We ran r2SCAN+rVV10 on octafluorocyclobutane adsorbed on Ru(0001), with a full layer of H in fcc hollows (non-dissociative adsorption, θ = 0.99 nm⁻²) and found that its minimum nonbonded F(ads)···Ru(surf) distance is 3.53 Å.